We ran a model fitted to full electron-phonon transport (PBEsol, on bands fitted to HSE06's, with spin-orbit coupling) on BeSiSb2 [I-42d, tetragonal] (carriers: holes) and found that its best power factor with holes, as a mean over directions, by a model fitted to full matrix elements is 49 μW/(cm K²).
We ran a model fitted to full electron-phonon transport (PBEsol, on bands fitted to HSE06's) on MoS2 [P63/mmc] (carriers: holes) and found that its best power factor with holes, as a mean over directions, by a model fitted to full matrix elements is 35 μW/(cm K²).
We ran a model fitted to full electron-phonon transport (PBEsol, on bands fitted to HSE06's, with spin-orbit coupling) on ordered Ge0.5Si0.5 [P-6m2, hexagonal] (carriers: holes) and found that its best power factor with holes, as a mean over directions, by a model fitted to full matrix elements is 41 μW/(cm K²).